First-principles data

## Sr2LaTe3 (P-3m1), (11-20) surface, 9.2 Å film
MVS results
work function: 2.61 eV

## Ti6Bi2N (P-3m1), (0001) facet, 4.8 Å film
HISS results
work function: 4.02 eV

## Li4NpO5 (I4/m)
HSE06 results
net magnetic moment: 0.10 μB per atom

## Zr2PtPd5 (Pbam)
PBEsol results
density of states within about 0.4 eV of the Fermi level: 0.612 states/eV per atom

## Zn3STe2 (C222), neutral Te-on-Zn antisite (next to 2 S and 2 Te), 24-atom cell, from the pure elements
PBEsol results
formation energy: 2.00 eV

## YRh2Sn (P6_3/mmc), neutral vacant tin site, 32-atom cell
r²SCAN+SOC results
density of states within about 0.4 eV of the Fermi level: 0.709 states/eV per atom

## MgGaAlSe2Te2 (C2)
PBEsol results
mean electronic relative permittivity: 7.425
long-wavelength refractive index (mean over directions): 2.725

## Al2AsSb (R-3m)
PBEsol results
volume: 20.5 Å³ per atom

## Sn2Ge2SeTe3 (Pm)
rev-vdW-DF2 results
volume: 28.8 Å³ per atom

## Ca3MgF8 (Immm)
PBE0 results
computed band gap: 9.65 eV

## cubic CsYbBr3 (Pm-3m), I substituting for Br, 1 in 24
HSE06 results
change in volume per atom: 1.084 %

## LaPdSi (P6_3/mmc), (11-20) facet, 4.2 Å film
MS-PBEl results
work function: 3.43 eV

## Cs4AsP5 (Cm)
PBEsol results
hole mass (harmonic mean over directions): 0.673 m_e
highest zone-centre vibration of the computed cell: 506.0 cm⁻¹

## Sc5AsSe4 (Immm), (100) facet, 3.8 Å film
PBEsol results
mean distance to the nearest neighbour: 2.562 Å
shortest distance between two atoms: 2.547 Å

## Nb2Co (I4/mcm), (101) surface, 9.6 Å film
MS-B86bl results
remark: doubtful: it includes the strain energy of another functional's geometry
surface energy: 2.72 J/m²

## AgAs2 (P2_1/c), (001) facet, 15.4 Å film
vdW-DF-cx results
remark: doubtful: the gap is so narrow that the bands may be crossed or inverted
computed smallest direct gap: 0.352 eV

## YNiO3 (Pnma), (100) surface, 8.2 Å film
PBEsol results
remark: doubtful: the gap is so narrow that the bands may be crossed or inverted
computed band gap: 0.03 eV

## CsLuTe2 (P6_3/mmc), (11-20) facet, 6.6 Å film
HSE06 results
mean distance to the nearest neighbour: 3.134 Å
distance between the film's outermost nuclei: 5.781 Å
shortest distance between two atoms: 2.864 Å

## NiIn2Te4 (I-4), iodine-on-tellurium substitution, 1 in 20
optPBE-vdW results
density of states within about 0.4 eV of the Fermi level: 0.676 states/eV per atom
spin polarisation near the Fermi level: -29.42 %
net spin moment of the cell: 6.436 μB
largest spin moment on one atom: 0.771 μB

## Cu2ZnSiS2Te2 (Fmm2), iodine-on-tellurium substitution, 1 in 8
r2SCAN results
lattice constant a: 7.853 Å
lattice constant b: 8.054 Å
lattice constant c: 11.28 Å
mean distance from the doped site to its 4 nearest neighbours: 2.736 Å
change in volume per atom: 1.212 %

## MgZnO2 (P-6m2)
MACE-MPA-0+D3(BJ) (machine-learned potential) results
volume: 11.3 Å³ per atom

## D022 titanium trialuminide, ruthenium-on-aluminum substitution (site 2 of 2), 1 in 27
HSE06 results
substitution energy: 0.19 eV

## La2PbI2 (P-3m1)
HISS+SOC results
computed band gap: 0.18 eV

## HfSnPtSe6 (Cm)
rVV10 results
hole mass (harmonic mean over directions): 0.353 m_e
shear modulus (Hill average): 17.79 GPa
Young's modulus (Hill average): 45.78 GPa
Poisson's ratio (Hill average): 0.286